r²SCAN gives KLaTiReO6 in C2/m an energy of formation of -2.79 eV per atom. r²SCAN predicts that ScAlSi in I4_1md has an energy of formation of -0.45 eV per atom. r²SCAN predicts that YPt4Al4 in P4/nmm has an energy of formation of -1.14 eV per atom. r²SCAN predicts that Ca(OH)Cl·5H2O in C2 has an energy of formation of -1.29 eV per atom.